First-principles data

NaCa3Mg3FeSi8O24 (P2) was studied in r²SCAN+U, where its volume equals 10.9 Å³ per atom.

Within r²SCAN+SOC, monoclinic KLiSiP₂ (C2/m, monoclinic) is found to have a valence spin splitting of 0.00 meV, a valence spin splitting coefficient α of 0.00 eV Å, a conduction spin splitting of 0.00 meV and a conduction spin splitting coefficient α of 0.00 eV Å.

Within r²SCAN, monoclinic Ca₃Pt₂Zn₄ (C2/m, monoclinic) is found to have a plasma frequency of 4.20 eV, a rms Fermi velocity of 5.54 ×10⁵ m/s, a resistivity times mean free path of 17.0 ×10⁻¹⁶ Ω m², a lowest plasma frequency of 3.37 eV, a highest plasma frequency of 4.95 eV and a resistivity times mean free path along best axis of 12.9 ×10⁻¹⁶ Ω m².

Within r²SCAN, tetragonal Ba₄Pt₂Au (I4̄2d, tetragonal) is found to have a mean Bader basin volume (Ba) of 28.7 Å³, a mean Bader basin volume (Pt) of 40.0 Å³ and a mean Bader basin volume (Au) of 40.0 Å³.

Within r²SCAN+rVV10, the 121Sb Mössbauer spectrum of monoclinic Sr₂SbO₂Te₂ (C2/m, monoclinic) is found to have an isomer shift against InSb (Sb) of -2.56 mm/s, a quadrupole coupling (Sb) of -2.59 mm/s, a field gradient Vzz (Sb) of 5.90 ×10²¹ V/m² and a field gradient's asymmetry (Sb) of 0.66.

Within r²SCAN+rVV10, monoclinic UBr₂F₂ (C2/m, monoclinic) is found to have an electrons per atom (filled shells, F 2p) of 5.4 and a band centre from the valence band top (filled shells, F 2p) of -5.62 eV.

rhombohedral CaLa₂Y₄ (R3̄m, rhombohedral) was studied in r²SCAN, where its resistivity times mean free path along worst axis equals 525 ×10⁻¹⁶ Ω m².

monoclinic Rb₃BiPu₃Se₈ (C2/m, monoclinic) was studied in r²SCAN+rVV10, where its field gradient Vzz (Bi) equals -10.2 ×10²¹ V/m², its field gradient's asymmetry (Bi) equals 0.29, its quadrupole coupling size (Bi) equals 104 MHz and its highest NQR line (Bi) equals 17.2 MHz.

Within r²SCAN, monoclinic Y₂CoNi (P2₁/m, monoclinic) is found to have an elastic constant (C46) of -1.8 GPa.

orthorhombic barium perchlorate (Fddd, orthorhombic) was studied in r²SCAN, where its elastic constant (C44) equals 12.1 GPa, its elastic constant (C55) equals 13.8 GPa and its elastic constant (C66) equals 10.5 GPa.

Within r²SCAN+rVV10, monoclinic C₆H₂Br₂ClF (P2₁/c, monoclinic) is found to have an electron effective mass of 3.90 electron masses.

Within r²SCAN, monoclinic Na₃Ga(HPO₄)(PO₄)(OH) (C2/m, monoclinic) is found to have a distance to the next valence band of 0.10 eV.

tetragonal Sc₃RuAg₂ (P4/mmm, tetragonal) was studied in r²SCAN, where its electrons per atom (filled shells, Sc 3d) equals 1.8, its band centre from the Fermi level (filled shells, Sc 3d) equals -1.86 eV, its electrons per atom (filled shells, Ru 4d) equals 7.5, its band centre from the Fermi level (filled shells, Ru 4d) equals -2.12 eV, its electrons per atom (filled shells, Ag 4d) equals 9.7 and its band centre from the Fermi level (filled shells, Ag 4d) equals -5.39 eV.

tetragonal Y₂IrAg (P4/mmm, tetragonal) was studied in r²SCAN, where its plasma frequency equals 5.61 eV, its rms Fermi velocity equals 6.67 ×10⁵ m/s, its resistivity times mean free path equals 10.9 ×10⁻¹⁶ Ω m², its lowest plasma frequency equals 5.50 eV, its highest plasma frequency equals 5.67 eV and its resistivity times mean free path along best axis equals 10.6 ×10⁻¹⁶ Ω m².

Sn5SbTe4 (I4/mmm) was studied in r²SCAN+rVV10, where its electrons per atom (filled shells, Sn 5s) equals 1.8, its band centre from the Fermi level (filled shells, Sn 5s) equals -6.41 eV, its electrons per atom (filled shells, Sn 5p) equals 2.1, its electrons per atom (filled shells, Sb 5s) equals 1.7, its band centre from the Fermi level (filled shells, Sb 5s) equals -9.11 eV and its electrons per atom (filled shells, Sb 5p) equals 3.4.

Within r²SCAN shifted to the HSE06 gap, rhombohedral FrRuF₆ (R3̄m, rhombohedral) is found to have a refractive index at 589 nm (across c) of 1.64 and a refractive index at 589 nm (along c) of 1.65.

tetragonal LaNi₉Zn₂ (P4/mbm, tetragonal) was studied in r²SCAN, where its resistivity times mean free path along worst axis equals 18.8 ×10⁻¹⁶ Ω m² and its spin polarisation of current equals 66 %.

tetragonal Ag₄Au₄Te (I4/mmm, tetragonal) was studied in r²SCAN, where its nearest neighbours (Ag–Ag) equals 2.85 Å, its nearest neighbours (Au–Au) equals 2.90 Å and its nearest neighbours (Au–Te) equals 3.01 Å.

Ca2MgAl (Fm-3m) was studied in r²SCAN, where its electrons per atom (filled shells, Al 3p) equals 3.6 and its band centre from the Fermi level (filled shells, Al 3p) equals -1.24 eV.

Within r²SCAN, cubic La₄PdZn (F4̄3m, cubic) is found to have a states at the Fermi level per eV per atom of its element (La 5d) of 1.06, a states at the Fermi level per eV per atom of its element (La 4f) of 0.11, a states at the Fermi level per eV per atom of its element (Pd 4d) of 0.15 and a states at the Fermi level per eV per atom of its element (Zn 3d) of 0.011.

KBiW2O8 (C2/c) was studied in r²SCAN, where its bulk modulus equals 90 GPa.

Within r²SCAN, tetragonal Pd₉ZnAl₂ (P4/mmm, tetragonal) is found to have a quadrupole coupling size (Al) of 0.424 MHz and a highest NQR line (Al) of 0.127 MHz.

trigonal RhAuBi₂ (P3̄m1, trigonal) was studied in r²SCAN, where its interband ε2 (3 eV) equals 13 and its interband ε2 (5 eV) equals 6.4.

Within r²SCAN+rVV10, triclinic Nb(PF₆)F₄ (P1̄, triclinic) is found to have an electron mass (along a) of 4.4 m_e.